DFT results

[PET-OMAD-S+D3(BJ) (machine-learned potential)] monoclinic indium gallium selenide In5GaSe6 (#8): formation enthalpy = -0.4 eV per atom